CH2C(ad) → CHC(ad) + H(ad) on β-Mo2N(001) (Mo/N-terminated); rev-vdW-DF2 (remark: this method missed its lab check; the program warned about an electronic state); activation energy from the adsorbed reactant 0.77 eV
gaseous PbBr2 in the saturated vapor over solid PbBr2, chain structure, space group Pnma, 4 formula units per primitive cell; rev-vdW-DF2 (remark: this method missed its lab check on differences between like compounds; melting and decomposition are ignored; the crystal's vibrations may need more k-points; this functional's sublimation energies depend on the pseudopotentials); molar fraction at a saturation vapour pressure of 1 Torr 0.99
indium gallium oxide (amorphous, 1 In per 5 Ga), Ga atom (with a share of the trapped electrons; neighbours O at 1.86, 1.88 and 1.91 Å; nearest metal Ga at 2.43 Å; 3.22 Å from the defect) at an O vacancy holding one H (charge -1; as H on metal; the missing O was bonded to 3 Ga; nearest metals Ga at 1.9 Å, Ga at 2.0 Å, Ga at 2.6 Å, Ga at 3.2 Å and Ga at 3.4 Å); HSE06 ΔSCF on r²SCAN geometries (remark: not checked against measurements; a learned potential made the glass; metals trap two of the electrons, and in HSE06 such forms are almost never as stable as charge +1; without the cell's charged background, about 0.2 eV higher per unit of positive charge); XPS chemical shift ΔEb of the Ga 2p level relative to its mean in the defect-free film -0.83 eV
indium zinc oxide (amorphous, 5 In per 1 Zn), Zn atom (bonded to 4 O; 3.19 Å from the defect) at an O vacancy holding two H (charge +2; as one H on metal and a hydroxyl; the missing O was bonded to 4 In and 1 Zn; nearest metals Zn at 2.0 Å, In at 2.3 Å, In at 2.6 Å, In at 2.7 Å and In at 2.8 Å); r2SCAN (remark: such values missed their lab check; a learned potential made the glass); electric quadrupole interaction constant C_Q(⁶⁷Zn) -22.5 MHz; EFG asymmetry parameter η 0.70
InGaZnO4 with an amorphous structure, Ga atom (bonded to 4 O; 2.93 Å from the defect) at interstitial H (charge -1; as a hydroxyl; nearest metals Ga at 2.4 Å, Ga at 2.5 Å, Ga at 2.7 Å, In at 2.8 Å and Ga at 2.9 Å); r2SCAN (remark: not checked against measurements; a learned potential made the glass; it may ionize in a larger cell; metals trap two of the electrons, and in HSE06 such forms are almost never as stable as charge +1; without the cell's charged background, about 0.2 eV higher per unit of positive charge; with the core hole its sign may differ); initial-state gallium 1s core-electron binding energy minus its mean value in the film without defects 0.10 eV; Ga 1s BE shift (initial state only, same atom, defective minus pristine) -0.22 eV
wurtzite Ga0.75Sc0.25N with B on 4.17% of the cation sites, stress-free, one quasi-random Ga34Sc12B2N48 cell, lowest unconstrained path found for polarization reversal in 48 formula units; r2SCAN (remark: not checked against measurements); energy barrier for polarization reversal 83.3 meV per formula unit
dissociation of [Ce(C2O4)(H2O)6]⁺ into [Ce(C2O4)(OH)(H2O)4], H2O and H⁺ in water, ligand, in any protonation state: oxalate; ωB97M-V/C-PCM//B3LYP-D4 with no outer waters and a literature proton hydration energy (remark: the same calculation in ωB97M-V/SMD missed its lab check; a structure keeps a stray imaginary mode); pKa (25 °C) 5.9
H-terminated Ge(100)-(2×1) (one H per dimer atom), etch step (*Ge)2(*GeH)GeF + HF(g) + HF(g) → (*Ge)2GeF2 + *GeH2 + HF(g) (HF breaking the Ge-Ge dimer bond, with a second HF as the proton's relay), 1.28 nm² surface cell; r²SCAN+rVV10 (remark: so low a frequency is only rough); lower bound on the imaginary frequency of the transition state 147 1/cm
SiIN(C(CH3)(NCH(CH3)2))(CH(CH3)2)* → iPr-amd* + SiI* on the Co/Si-terminated CoSi(100) surface, iPr-amd: N,N'-diisopropylacetamidinate; harmonic transition-state theory on rev-vdW-DF2 (remark: this method missed its lab check on barriers; no saddle, as the path falls straight to the products); base-10 logarithm of the forward reaction rate constant in s⁻¹ at 200 °C 12.1; base-10 logarithm of the forward reaction rate constant in s⁻¹ at 300 °C 12.2; base-10 logarithm of the forward reaction rate constant in s⁻¹ at 400 °C 12.2; common logarithm of the rate constant of the back reaction in s⁻¹ per site, at 300 °C and unit coverages 7.1
(0001) surface of β-Si3N4 with NH2 and NH coverages of 6.0 and 6.0 nm⁻², Cl atom (in BCl2; bonded to B; one of 2 alike) of the adsorbed product of the step N-H* + BCl3 → N-BCl2* + HCl, coverage 0.67 × 10¹⁴ cm⁻²; r²SCAN on r²SCAN+rVV10 geometries (remark: the product may have lower forms); ground-state QTAIM charge of Cl -0.73 e; final-state Bader charge of Cl, including the core-hole charge 0.04 e; Bader electrons gained by the adsorbate upon core-hole creation (overestimates the charge transfer) 0.19; difference between the highest and lowest initial-state Cl 2p3/2 shifts of like atoms 0.18 eV
gas-phase dissociative ionization e⁻ + TaF5(OMe2) → TaF5 + Me2O⁺ + 2 e⁻; r²SCAN-D4//ωB97X-D3(BJ) (remark: not checked against measurements); thermochemical onset at 0 K 10.54 eV
gas-phase dissociative ionization e⁻ + TiCl3(acac) → TiCl3⁺ + acac + 2 e⁻, acac: acetylacetonato; PBE0-D3(BJ)//ωB97X-D3(BJ) (remark: not checked against measurements); thermochemical onset at 0 K 12.72 eV
elementary step CHC* + * → CH* + C* on W(110); rev-vdW-DF2 (remark: this method missed its lab check); activation energy from the adsorbed reactant 1.34 eV
α-quartz SiO2 (P3221), P on Si's site next to interstitial O, charge 0, spin 1/2, about C2 symmetry, nucleus: P with 5 O at 1.57 to 1.65 Å, part of the defect, 1.57 Å from the atom with the most spin; DD-PBE0 on HSE06 geometries (remark: the isotropic part lacks core polarization); isotropic hfcc a(³¹P) -119 MHz; axial hyperfine parameter b of phosphorus-31 (with A∥ = a + 2b) -0.81 MHz
gaseous WBr5, 10 Pa mixed with 100 Pa of N2; unimolecular rate theory on r²SCAN-D4//PBE0-D3(BJ) (remark: the same calculation in ωB97M-V missed its lab check on main-group rates; spin-orbit coupling is treated only roughly); decadic logarithm of the maximum total rate coefficient for single-step unimolecular decomposition in s⁻¹ at 100 °C -12.3; decadic logarithm of the maximum total rate coefficient for single-step unimolecular decomposition in s⁻¹ at 200 °C -6.3; decadic logarithm of the maximum total rate coefficient for single-step unimolecular decomposition in s⁻¹ at 300 °C -2.6; decadic logarithm of the maximum total rate coefficient for single-step unimolecular decomposition in s⁻¹ at 400 °C -0.2; lower bound on decomposition temperature T_dec, defined by a total one-step unimolecular rate of 0.01 s⁻¹ 320 °C
reaction Ni(Me-amd)* + H* → Ni* + HMe-amd* on Ni-terminated δ-Ni2Si(100) (axes b < a < c), HMe-amd: N,N'-dimethylacetamidine, Me-amd: N,N'-dimethylacetamidinate; optB88-vdW//rev-vdW-DF2 (remark: the same calculation in rev-vdW-DF2 missed its lab check; the saddle is only one stage's, and another may be higher; DFT didn't follow the whole path); ΔE‡ from the separately adsorbed reactants 0.74 eV